DFT results

Within HSE06@PBE, CaSrZrSnO6 in F-43m is found to have a theoretical smallest direct gap of 5.644 eV.
Within GFN1-xTB (tight binding), AlB3N4 in No. 44 (at p = 1 GPa) (remark: doubtful: it relaxed to a cell whose proportions differ from the given one's by over 8%) is found to have a theoretical smallest direct gap of 1.312 eV.